transition-state theory on HSE06-D3(BJ)//r2SCAN+rVV10 predicts that the reaction Mo(cht)(CO)2* + H2 → Mo(cht)(CO)2(H2) (which leaves the surface) on amorphous Al2O3 with 7.2 OH per nm², carrying the product of Mo(cht)(CO)3 → Mo(cht)(CO)2* + CO (1.11 nm² cell, gas at 10 Pa) (remark: not checked against measurements; one patch of a glass that a learned potential made; the slab has a lower form) has an Arrhenius activation energy Ea with the adsorbed state as initial state, T = 250 °C of 0.86 eV, a decadic logarithm of the rate coefficient in s⁻¹ for reaction out of the adsorbed state at 250 °C of 3.6, a log10 kr (reverse reaction, kr in s⁻¹) at 250 °C of 9.2, an Arrhenius activation energy for product desorption into the gas phase at 250 °C of 0.95 eV, a log10(k_des/s⁻¹) of the gaseous product at 250 °C of 9.4 and a log10 of the fraction of impinging molecules that react at 250 °C of -9.4.
transition-state theory on ωB97M-V//r2SCAN+rVV10 gives the reaction O-H* + HfCl4 → O-HfCl3* + HCl on amorphous HfO₂ with 6.7 OH/nm² (lateral cell area 1.19 nm², under 10 Pa of gas) (remark: r2SCAN+rVV10 missed its lab check on sticking probabilities; one patch of a glass that a learned potential made) an Arrhenius activation energy Ea with the adsorbed state as initial state, T = 250 °C of 1.30 eV, a decadic logarithm of the rate coefficient in s⁻¹ for reaction out of the adsorbed state at 250 °C of 0.0, a log10 kr (reverse reaction, kr in s⁻¹) at 250 °C of 9.0 and a log10 of the fraction of impinging molecules that react at 250 °C of 0.0.
transition-state theory on optB88-vdW//r2SCAN+rVV10 predicts that the reaction HfCl4 → HfCl3* + Cl* at a full inhibitor layer of aniline (bound by aniline → C6H6N* + ½ H2; 4.5 per nm²), less one molecule per cell, on bare TiN(100) (1.78 nm² cell, gas at 10 Pa) (remark: not checked against measurements; from a constrained structure, not a true saddle; the top may be a constrained point on the way into the layer; with estimated vibrations) has an Arrhenius activation energy Ea with the adsorbed state as initial state, T = 250 °C of 0.50 eV, a decadic logarithm of the rate coefficient in s⁻¹ for reaction out of the adsorbed state at 250 °C of 8.7, a log10 kr (reverse reaction, kr in s⁻¹) at 250 °C of -9.3 and a log10 of the fraction of impinging molecules that react at 250 °C of -2.2.
transition-state theory on r2SCAN+rVV10 gives the reaction Hf(OtBu)4 → C16H35HfO4* + H* (by C-H scission; Hf(OtBu)4 = tetrakis(tert-butoxo)hafnium) on clean Ru(0001) (lateral cell area 1.57 nm², under 10 Pa of gas) (remark: this method missed its lab check on sticking probabilities; with estimated vibrations) an Arrhenius activation energy Ea with the adsorbed state as initial state, T = 250 °C of 0.46 eV, a log10 of the prefactor of the reaction from the adsorbed state in s⁻¹ at 250 °C of 13.2, a decadic logarithm of the rate coefficient in s⁻¹ for reaction out of the adsorbed state at 250 °C of 8.7, a log10 kr (reverse reaction, kr in s⁻¹) at 250 °C of 5.0 and a log10 of the fraction of impinging molecules that react at 250 °C of 0.0.
transition-state theory on ωB97M-V//r2SCAN+rVV10 predicts that the reaction O-H* + RuO4 → O-RuO3(OH)* on alpha-cristobalite SiO₂(101) with 4.9 surface hydroxyls per nm² present as single silanols (lateral cell area 1.63 nm², under 10 Pa of gas) (remark: r2SCAN+rVV10 missed its lab check on sticking probabilities) has an Arrhenius activation energy Ea with the adsorbed state as initial state, T = 250 °C of 1.42 eV, a decadic logarithm of the rate coefficient in s⁻¹ for reaction out of the adsorbed state at 250 °C of -1.8 and a log₁₀ of the forward reaction rate per surface site (s⁻¹) at 250 °C, back reaction ignored of -9.8.
transition-state theory on rev-vdW-DF2//r2SCAN+rVV10 predicts that the reaction MoCl5 → MoCl5* (between the inhibitors) at a full inhibitor layer of butanal (bound by butanal → C4H7O* + ½ H2; 5.9 per nm²) on clean Mo(110) (lateral cell area 1.54 nm², under 10 Pa of gas) (remark: not checked against measurements; each molecule is taken to wait as the bound ion; from a constrained structure, not a true saddle; the adsorbed precursor is ionized, so this holds only at about one per cell; the inhibitors move aside, over an unknown barrier; the top may be a constrained point on the way into the layer; with estimated vibrations) has an Arrhenius activation energy Ea with the adsorbed state as initial state, T = 400 °C of 1.28 eV, a decadic logarithm of the rate coefficient in s⁻¹ for reaction out of the adsorbed state at 400 °C of 2.6 and a log₁₀ of the forward reaction rate per surface site (s⁻¹) at 400 °C, back reaction ignored of -1.3.
transition-state theory on r2SCAN+rVV10 gives the reaction Ru(tmm)(CO)3 → Ru(tmm)(CO)2* + CO (Ru(tmm)(CO)3 = tricarbonyl(trimethylenemethane)ruthenium) at a full inhibitor layer of acetic acid (bound by AcOH + NH2* → C2H3O2* + NH3; 4.3 per nm²), less one molecule per cell, on amorphous Si3N4 with 4.3 NH2 and 4.3 NH per nm² (1.16 nm² cell, gas at 10 Pa) (remark: not checked against measurements; its edge-sharing tetrahedra may be unusually reactive; one patch of a glass that a learned potential made; the slab has a lower form; with estimated vibrations) an Arrhenius activation energy Ea with the adsorbed state as initial state, T = 250 °C of 1.69 eV, a log10 of the prefactor of the reaction from the adsorbed state in s⁻¹ at 250 °C of 13.5, a decadic logarithm of the rate coefficient in s⁻¹ for reaction out of the adsorbed state at 250 °C of -2.8, a log10 kr (reverse reaction, kr in s⁻¹) at 250 °C of 8.3 and a log10 of the fraction of impinging molecules that react at 250 °C of -14.7.
transition-state theory on r2SCAN+rVV10 predicts that the reaction O-H* + Hf(NMe2)4 → O-Hf(NMe2)3* + HNMe2 (Hf(NMe2)4 = tetrakis(dimethylamido)hafnium) at a full inhibitor layer of butanethiol (bound by BuSH + OH* → C4H9S* + H2O; 5.7 per nm²), less one molecule per cell, on wurtzite CoO(0001) with 5.7 bridging OH per nm² (a model of cobalt's native oxide) (1.40 nm² cell, gas at 10 Pa) (remark: not checked against measurements; from a constrained structure, not a true saddle; with estimated vibrations) has an Arrhenius activation energy Ea with the adsorbed state as initial state, T = 250 °C of 3.44 eV, a log10 of the prefactor of the reaction from the adsorbed state in s⁻¹ at 250 °C of 9.9, a decadic logarithm of the rate coefficient in s⁻¹ for reaction out of the adsorbed state at 250 °C of -23.2 and a log10 of the fraction of impinging molecules that react at 250 °C of -37.9.
transition-state theory on r2SCAN+rVV10 gives the reaction [CH3S]* + Hf(NMe2)4 → NMe2* + [CH3S]Hf(NMe2)3 (Hf(NMe2)4 = tetrakis(dimethylamido)hafnium) at a full inhibitor layer of methanethiol (bound by MeSH → CH3S* + ½ H2; 6.1 per nm²), less one molecule per cell, on clean Cu(111) (lateral cell area 1.48 nm², under 10 Pa of gas) (remark: not checked against measurements; with estimated vibrations) an Arrhenius activation energy Ea with the adsorbed state as initial state, T = 250 °C of 0.70 eV, a log10 of the prefactor of the reaction from the adsorbed state in s⁻¹ at 250 °C of 13.1, a decadic logarithm of the rate coefficient in s⁻¹ for reaction out of the adsorbed state at 250 °C of 6.4, a log10 kr (reverse reaction, kr in s⁻¹) at 250 °C of 9.9, an Arrhenius activation energy for product desorption into the gas phase at 250 °C of 1.35 eV and a log10(A_des / s⁻¹) for the gaseous product at 250 °C of 21.0.
transition-state theory on optB88-vdW//r2SCAN+rVV10 predicts that the reaction Cl* + Ge2H6 → H* + GeH2(GeH3)Cl on dimerized Si(100)-(2×1) surface saturated with one Cl atom per dimer atom (lateral cell area 1.18 nm², under 10 Pa of gas) (remark: r2SCAN+rVV10 missed its lab check on sticking probabilities) has an Arrhenius activation energy Ea with the adsorbed state as initial state, T = 250 °C of 1.39 eV, a decadic logarithm of the rate coefficient in s⁻¹ for reaction out of the adsorbed state at 250 °C of -2.0, a log10 kr (reverse reaction, kr in s⁻¹) at 250 °C of 2.7 and a log10 of the fraction of impinging molecules that react at 250 °C of -15.2.
transition-state theory on optB88-vdW//r2SCAN+rVV10 predicts that the reaction Mo(PhEt)2 → C16H19Mo* + H* (by C-H scission; Mo(PhEt)2 = bis(ethylbenzene)molybdenum) at a full inhibitor layer of (dimethylamino)trimethylsilane (bound by SiMe3(NMe2) → SiC5H14N* + ½ H2; 2.0 per nm²) on clean W(110) (lateral cell area 1.48 nm², under 10 Pa of gas) (remark: not checked against measurements; an unconfirmed saddle; other bonds change too; the inhibitors move aside, over an unknown barrier; with estimated vibrations) has an Arrhenius activation energy Ea with the adsorbed state as initial state, T = 250 °C of 1.78 eV, a decadic logarithm of the rate coefficient in s⁻¹ for reaction out of the adsorbed state at 250 °C of -5.5 and a log10 kr (reverse reaction, kr in s⁻¹) at 250 °C of 8.6.
transition-state theory on rev-vdW-DF2//r2SCAN+rVV10 gives the reaction MoOCl3* + H2 → MoHOCl2* + HCl on AlN(0001) with 0.75 ML NH₂ and 0.25 ML NH₃ on the surface Al atoms, after the reaction N-H* + MoOCl₄ → N-MoOCl₃* + HCl (lateral cell area 1.00 nm², under 10 Pa of gas) (remark: not checked against measurements; the polar slab has an unscreened field; the precursor's own reaction is doubtful; the reference surface relaxed to a lower form) an Arrhenius activation energy Ea with the adsorbed state as initial state, T = 250 °C of 0.85 eV, a decadic logarithm of the rate coefficient in s⁻¹ for reaction out of the adsorbed state at 250 °C of 1.9, a log10 kr (reverse reaction, kr in s⁻¹) at 250 °C of 12.1, an Arrhenius activation energy for product desorption into the gas phase at 250 °C of 0.51 eV, a log10(k_des/s⁻¹) of the gaseous product at 250 °C of 10.3 and a log10 of the fraction of impinging molecules that react at 250 °C of -12.6.
transition-state theory on HSE06-D3(BJ)//r2SCAN+rVV10 gives the reaction [C4H12NSi]H* + MoCl5 → [C4H12NSi]MoCl4* + HCl at a full inhibitor layer of bis(dimethylamino)dimethylsilane (bound by SiMe2(NMe2)2 + 2 H* → SiC4H13N* + C2H7N; 2.0 per nm²) on amorphous WO₃ surface bearing 4.1 OH groups per square nanometer, a model of the native oxide on W metal (lateral cell area 1.46 nm², under 10 Pa of gas) (remark: not checked against measurements; one patch of a glass that a learned potential made; other bonds change too; the reference layer relaxed to a lower form; with estimated vibrations) an Arrhenius activation energy Ea with the adsorbed state as initial state, T = 400 °C of 0.25 eV, a decadic logarithm of the rate coefficient in s⁻¹ for reaction out of the adsorbed state at 400 °C of 10.8 and a log10 of the fraction of impinging molecules that react at 400 °C of -0.8.
transition-state theory on r2SCAN+rVV10 predicts that the reaction [C4H9S]* + Ru(EtCp)2 → EtCp* + [C4H9S]Ru(EtCp) (Ru(EtCp)2 = bis(ethylcyclopentadienyl)ruthenium) at a full inhibitor layer of butanethiol (bound by BuSH + OH* → C4H9S* + H2O; 5.6 per nm²), less one molecule per cell, on Cu₂O(100) with a bridging OH density of 5.6 nm⁻², as a model of the native oxide on Cu (lateral cell area 1.43 nm², under 10 Pa of gas) (remark: not checked against measurements; a structure isn't fully relaxed; a surface atom is drawn up, over an unknown barrier; from a constrained structure, not a true saddle; with estimated vibrations) has an Arrhenius activation energy Ea with the adsorbed state as initial state, T = 250 °C of 4.90 eV, a log10 of the prefactor of the reaction from the adsorbed state in s⁻¹ at 250 °C of 14.0, a decadic logarithm of the rate coefficient in s⁻¹ for reaction out of the adsorbed state at 250 °C of -33.1 and a log10 of the fraction of impinging molecules that react at 250 °C of -45.6.